{"compound": "rock salt AlN with P on 2.08% of the anion sites", "system": "stress-free, Al48PN47 cell", "method": "r2SCAN+rVV10", "mean Bader charge of Al [e]": 2.54, "mean Bader charge of N [e]": -2.54, "mean Bader charge of P [e]": -2.53}
{"compound": "zincblende Al0.75Sc0.25N containing substitutional Ti (8.33 at.%, cation basis) and C (8.33 at.%, anion basis)", "system": "zero stress, one Al32Sc12Ti4C4N44 special quasirandom structure (SQS)", "method": "r2SCAN+rVV10", "mean Bader charge of Al [e]": 2.48, "mean Bader charge of Sc [e]": 1.86, "mean Bader charge of Ti [e]": 1.91, "mean Bader charge of N [e]": -2.26, "mean Bader charge of C [e]": -2.40}
{"compound": "wurtzite-type AlN with calcium substituted on 16.7% and silicon on 16.7% of the cation sites", "system": "(0001) film, -3% epitaxial strain, one Al32Ca8Si8N48 SQS supercell", "method": "r2SCAN+rVV10", "mean Bader charge of Al [e]": 2.50}
{"compound": "B3-type Al0.67Sc0.33N with cation-site occupancies of 8.33% Zn and 8.33% Hf", "system": "zero stress, one Al24Sc16Hf4Zn4N48 special quasirandom structure (SQS)", "method": "r2SCAN+rVV10", "mean Bader charge of Al [e]": 2.48, "mean Bader charge of Sc [e]": 1.86, "mean Bader charge of Zn [e]": 1.05, "mean Bader charge of Hf [e]": 2.27, "mean Bader charge of N [e]": -2.14}
{"compound": "AlN with dual cation substitution by Ga (12.5%) and Y (12.5%) in the layered-hexagonal (h-BN-type) phase, layers held planar", "system": "zero stress, one Al36Ga6Y6N48 special quasirandom structure (SQS)", "method": "r2SCAN+rVV10", "mean Bader charge of Al [e]": 2.51, "mean Bader charge of Y [e]": 1.96, "mean Bader charge of Ga [e]": 1.68, "mean Bader charge of N [e]": -2.34}
{"compound": "(Al, Mo)-codoped t-HfO2 (P42/nmc) with dopants on 12.5% and 6.25% of cation sites, respectively", "system": "zero stress, one Hf26Al4Mo2O64 special quasirandom structure (SQS)", "method": "r2SCAN+rVV10", "remark": "the tetragonal cell is distorted, and is tetragonal only on average", "mean Bader charge of Al [e]": 2.59, "mean Bader charge of Hf [e]": 2.73, "mean Bader charge of Mo [e]": 2.84, "mean Bader charge of O [e]": -1.36}
{"compound": "NaCl-type Al0.67Sc0.33N with 2.08% Zn and 2.08% Hf substitution on the cation sublattice", "system": "zero stress, one Al30Sc16HfZnN48 special quasirandom structure (SQS)", "method": "r2SCAN+rVV10", "mean Bader charge of Al [e]": 2.52, "mean Bader charge of Sc [e]": 1.89, "mean Bader charge of Zn [e]": 1.16, "mean Bader charge of Hf [e]": 2.42, "mean Bader charge of N [e]": -2.28}
{"compound": "B3-type AlN with cation-site occupancies of 4.17% Be and 4.17% Si", "system": "zero stress, one Al44Be2Si2N48 special quasirandom structure (SQS)", "method": "r2SCAN+rVV10", "mean Bader charge of Al [e]": 2.49, "mean Bader charge of Si [e]": 3.15, "mean Bader charge of Be [e]": 1.73, "mean Bader charge of N [e]": -2.49}
{"compound": "zinc blende AlN with Zn on 12.5% of the cation sites and Ge on 12.5% of the cation sites", "system": "stress-free, one quasi-random Al36Zn6Ge6N48 cell", "method": "r2SCAN+rVV10", "mean Bader charge of Al [e]": 2.49, "mean Bader charge of Ge [e]": 2.05, "mean Bader charge of Zn [e]": 1.08, "mean Bader charge of N [e]": -2.26}
{"compound": "NaCl-type AlN with 8.33% Mg and 8.33% Ge substitution on the cation sublattice", "system": "zero stress, one Al40Mg4Ge4N48 special quasirandom structure (SQS)", "method": "r2SCAN+rVV10", "mean Bader charge of Al [e]": 2.54, "mean Bader charge of Ge [e]": 2.19, "mean Bader charge of Mg [e]": 1.72, "mean Bader charge of N [e]": -2.44}
{"compound": "NaCl-type Al0.67Sc0.33N with 2.08% Zn and 2.08% Si substitution on the cation sublattice", "system": "zero stress, one Al30Sc16SiZnN48 special quasirandom structure (SQS)", "method": "r2SCAN+rVV10", "mean Bader charge of Al [e]": 2.52, "mean Bader charge of Sc [e]": 1.89, "mean Bader charge of Zn [e]": 1.16, "mean Bader charge of Si [e]": 3.09, "mean Bader charge of N [e]": -2.30}
{"compound": "antipolar orthorhombic (Pbca) HfO2 with Al on 6.25% of the cation sites and W on 3.12% of the cation sites", "system": "stress-free, one quasi-random Hf29Al2WO64 cell", "method": "r2SCAN+rVV10", "mean Bader charge of Al [e]": 2.60, "mean Bader charge of Hf [e]": 2.73, "mean Bader charge of W [e]": 3.14, "mean Bader charge of O [e]": -1.37}
{"compound": "w-Al0.67Sc0.33N:(Hf,C) with Hf substituting 8.33% of cations and C substituting 8.33% of anions", "system": "zero stress, one Al28Sc16Hf4C4N44 special quasirandom structure (SQS)", "method": "r2SCAN+rVV10", "mean Bader charge of Al [e]": 2.48, "mean Bader charge of Sc [e]": 1.88, "mean Bader charge of Hf [e]": 2.25, "mean Bader charge of N [e]": -2.23, "mean Bader charge of C [e]": -2.65}
{"compound": "AlN with dual cation substitution by Ca (8.33%) and Sn (8.33%) in the layered-hexagonal (h-BN-type) phase, layers held planar", "system": "zero stress, one Al40Ca4Sn4N48 special quasirandom structure (SQS)", "method": "r2SCAN+rVV10", "mean Bader charge of Al [e]": 2.51, "mean Bader charge of Ca [e]": 1.39, "mean Bader charge of Sn [e]": 2.16, "mean Bader charge of N [e]": -2.39}
{"compound": "antipolar orthorhombic Pbca HfO2 with cation fractions of 9.38% aluminum and 9.38% phosphorus", "system": "zero stress, one Hf26Al3P3O64 special quasirandom structure (SQS)", "method": "r2SCAN+rVV10", "mean Bader charge of Al [e]": 2.59, "mean Bader charge of Hf [e]": 2.72, "mean Bader charge of P [e]": 3.82, "mean Bader charge of O [e]": -1.41}
{"compound": "B3-type AlN with cation-site occupancies of 8.33% Zn and 8.33% Sn", "system": "zero stress, one Al40Zn4Sn4N48 special quasirandom structure (SQS)", "method": "r2SCAN+rVV10", "mean Bader charge of Al [e]": 2.49, "mean Bader charge of Sn [e]": 2.00, "mean Bader charge of Zn [e]": 1.07, "mean Bader charge of N [e]": -2.33}
{"compound": "polar orthorhombic Hf0.5Zr0.5O2 (space group Pca2_1) with 6.25% of the cations replaced by Al and 6.25% by Ta", "system": "epitaxially strained to the (001) plane of the polar phase at 0% biaxial strain, in its own lowest-energy orientation, single Hf14Zr14Al2Ta2O64 SQS", "method": "r2SCAN+rVV10", "mean Bader charge of Al [e]": 2.60, "mean Bader charge of Hf [e]": 2.73, "mean Bader charge of Zr [e]": 2.69, "mean Bader charge of Ta [e]": 3.04, "mean Bader charge of O [e]": -1.36}
{"compound": "NaCl-type Al0.67Sc0.33N with 8.33% Ca and 8.33% Hf substitution on the cation sublattice", "system": "zero stress, one Al24Sc16Hf4Ca4N48 special quasirandom structure (SQS)", "method": "r2SCAN+rVV10", "mean Bader charge of Al [e]": 2.51, "mean Bader charge of Sc [e]": 1.89, "mean Bader charge of Ca [e]": 1.38, "mean Bader charge of Hf [e]": 2.38, "mean Bader charge of N [e]": -2.20}